Simulation summary

rhombohedral Cs$_{8}$H$_{5}$F$_{3}$ in R$\bar{3}$m was studied in r²SCAN+rVV10, where its field gradient Vzz (F) equals 0.051 ×10²¹ V/m² and its field gradient's asymmetry (F) equals 0.22.

monoclinic TiSbSe$_{4}$ in C2/m was studied in r²SCAN+rVV10, where its field gradient Vzz (Ti) equals -0.72 ×10²¹ V/m², its field gradient's asymmetry (Ti) equals 0.87, its quadrupole coupling size (Ti) equals 4.33 MHz, its highest NQR line (Ti) equals 0.852 MHz, its field gradient Vzz (Sb) equals 4.02 ×10²¹ V/m² and its field gradient's asymmetry (Sb) equals 0.39.

NiAu5 in Cmmm was studied in r²SCAN, where its field gradient Vzz (Ni) equals -4.93 ×10²¹ V/m², its field gradient's asymmetry (Ni) equals 0.05, its quadrupole coupling size (Ni) equals 19.3 MHz and its highest NQR line (Ni) equals 9.67 MHz.

tetragonal YZr$_{2}$Pt$_{9}$ in P4/mmm was studied in r²SCAN, where its field gradient Vzz (Y) equals 1.03 ×10²¹ V/m², its field gradient's asymmetry (Y) equals 0.00, its field gradient Vzz (Zr) equals -0.57 ×10²¹ V/m², its field gradient's asymmetry (Zr) equals 0.00, its quadrupole coupling size (Zr) equals 2.44 MHz and its highest NQR line (Zr) equals 0.732 MHz.